With HSE06, we obtain for Hf2Ti2O (P4/mmm) (+2% uniaxial strain along [110], other dimensions held) a calculated energy gap of 0.00 eV. Calculations on CuAuAgIn (I$\bar{4}$m2) (on the lattice of PdAuAgIn) with HISS yield a calculated energy gap of 0.00 eV. Calculations on ordered HgTe$_{0.75}$Se$_{0.25}$ (Pm) with HSE06+D3(BJ) yield a calculated energy gap of 0.75 eV. Calculations on TiMoSTe$_{3}$ (Cm) with PBEsol0 yield a calculated energy gap of 0.93 eV.